First-principles data

a-Si3N4 with 4.3 NH2/nm² and 4.3 NH/nm², etch step (*N)2(*NH)Si(NH2) + HF(g) + NH3(g) → (*N)(*NH)SiF(NH2) + *NH + NH3(g) (HF breaking the Si-N back bond (to *N), with NH3 as the proton's relay), at the Si that starts bonded to N at 1.71, N at 1.71, N at 1.81 and N at 1.85 Å, whose 1.81 Å bond breaks, 1.16 nm² cell by HSE06-D3(BJ)//r2SCAN+rVV10 (remark: one patch of a glass that a learned potential made; one site of one small amorphous model; the surface is metastable, as it has a lower form) => calculated thin-slab bandgap (before the etch step, surface states included) 4.34 eV, highest occupied level of the slab relative to the vacuum level before reaction -5.17 eV, vacuum-aligned LUMO level of the starting slab -0.83 eV
Si0.5Ge0.5(100)-(2×1):Cl (one Cl per dimer atom), etch step (*Si)GeCl3 + Cl2(g) → *SiCl + GeCl4(g) (Cl2 breaking the last Ge-Si back bond; once the site has reacted with 2 Cl2), at the Ge that starts bonded to Cl at 2.18, Cl at 2.18, Cl at 2.19, Cl at 2.77 and Si at 2.53 Å, whose 2.53 Å bond breaks, 1.22 nm² cell by HSE06-D3(BJ)//r2SCAN+rVV10 (remark: includes the strain of a crowded layer; its k-points omit Γ, so the gap may be too wide; may include the relief of strain in an etched pit; one random arrangement of the alloy) => calculated band gap Eg of the thin slab after reaction (surface states included, any gas-phase product removed) 1.90 eV, highest occupied energy level of the slab relative to vacuum after the reaction step and removal of any gaseous product -6.54 eV, position of the slab's lowest empty electronic level after the step and loss of any gaseous product (vacuum level set to zero) -4.63 eV